DFT results

Crystal	Symmetry	Method	Result
Cu7CoW8O32	P1, triclinic	HSE06	calculated bandgap energy 2.81 eV
Cd2TeS	R3m, rhombohedral	HSE06	calculated smallest direct band-gap energy Eg,dir 0.88 eV; calculated band gap including spin-orbit coupling 0.58 eV